Simulation summary

With PBEsol, we obtain for the (100) face of CsCl-type TiBe a γ_surf of 2.80 J/m².
Calculations on Zn3CrN4 (zinc chromium nitride) (No. 31) with r2SCAN+DMFT at 600 K, paramagnetic yield a DMFT local moment μ_loc (instantaneous) of 1.735 μB, a DMFT persistent local moment of 0.00 μB and a charge gap of the paramagnetic DMFT solution of 1.5 eV.
Calculations on TmN (Fm-3m) with HSE06 (remark: 4f levels left out) yield a computed Eg (direct) of 1.56 eV and a computed electronic band gap Eg with SOC included of 0.95 eV.
Calculations on Mg3ZnTe4 (magnesium zinc telluride) (No. 215) with a photovoltaic cell's simulation (drift-diffusion, with HSE06's gap and AMSET on r2SCAN's bands) yield a PV cell efficiency (lamp illumination) of 4.1 %, a FF under lamp light of 84 %, an Isc per watt of incident lamp light of 33 mA/W and a Voc under lamp light of 1.49 V.
Calculations on tau-MnAl (P4/mmm) (double counting: fixed, kelvin: 600) with r2SCAN+DMFT at 600 K with a fixed double counting yield a magnetic-ion PDOS normalized to the total DOS at the poorer DMFT gap edge (0 when the gap is absent or determined by a wide band) of 0.00 %.
Calculations on Mg4ZnO5 (magnesium zinc oxide) (No. 12) with HSE06 yield a computed energy band gap of 5.40 eV.
With r2SCAN+U+rVV10, we obtain for CrTcOF5·4H2O (P21) a net spin moment of 0.00 Bohr magnetons per atom.
Calculations on Mg2Si2As3P (C2) with r²SCAN yield a ρ_calc of 3.29 g cm⁻³, an energy above the convex hull of competing phases of 2 meV/atom and a cohesive energy of the solid of 3.54 eV per atom.